First-principles data

Formula & Symmetry & Method & Remark & Result & experiment \\
\hline
GeOSe & P-4 & r2SCAN meta-GGA & - & minimum Ge–O interatomic distance 1.76 angstrom; minimum Ge–Se interatomic distance 2.34 angstrom & - \\
FeNp & Fd-3m & r2SCAN meta-GGA & - & site-resolved magnetic moment (Np) 2.93 μB; site-resolved magnetic moment (Fe) -2.43 μB & - \\
ThCr2Si2-type Co2SrP2 & - & r2SCAN meta-GGA & - & real permittivity ε′ at 633 nm 0.37; imaginary relative permittivity (2nk) at 633 nm 9.9 & - \\
GaFr3O3 & C2/m & r2SCAN+rVV10 & - & gallium 4s occupation number per atom 0.6; band center ε_4s − E_VBM of occupied Ga states -5.24 eV; gallium 4p occupation number per atom 0.8; band center ε_4p − E_VBM of occupied Ga states -2.30 eV; oxygen 2p occupation number per atom 5.2; band center ε_2p − E_VBM of occupied O states -0.97 eV & - \\
Fr2CoCrS4 & Fddd & r2SCAN+rVV10 & - & energy above the ground-state hull 0.0 meV/atom; ρ 4.82 g/cm³; heat of formation with spin-orbit effects included -1.033 eV atom⁻¹ & - \\
NpInBa2S6 & P21/c & r2SCAN+rVV10 & - & V/N 26 Å³ per atom & - \\
rhombohedral BaBiO3 & R-3 & r2SCAN meta-GGA & - & band gap pressure coefficient 1.7 meV/GPa; calculated change in band gap per unit volumetric strain -0.20 eV; calculated rate of change of the minimum vertical gap with the natural logarithm of volume -1.11 eV; inverse volume compressibility 119 GPa & BaBiO3 (C2/m): bulk modulus = 157 GPa (high-pressure X-ray diffraction) \\
Tl3Sr4Li & R-3m & r2SCAN meta-GGA & - & minimum Sr–Tl interatomic distance 3.46 angstrom; minimum Li–Sr interatomic distance 3.57 angstrom & - \\
Ag2PSe4 & Cmcm & r2SCAN meta-GGA & - & real permittivity ε′ at 633 nm 6.7; imaginary relative permittivity (2nk) at 633 nm 0.99 & - \\
In5Ni2Sr & Immm & r2SCAN meta-GGA & - & strontium electric field gradient (Vzz) 3.66 ×10²¹ V/m²; asymmetry parameter η of the Sr EFG tensor 0.24; magnitude of the Sr quadrupole coupling constant 27.0 MHz; maximum strontium nuclear quadrupole resonance (NQR) frequency 4.48 MHz; nickel electric field gradient (Vzz) 0.59 ×10²¹ V/m²; asymmetry parameter η of the Ni EFG tensor 0.73 & - \\
Ba6AsP2N & P21/c & HSE06 hybrid DFT & - & calculated band-gap energy 1.2 eV & - \\
M'-fergusonite TaErO4 & - & HSE06 hybrid DFT & 4f levels left out & calculated band-gap energy 5.7 eV & - \\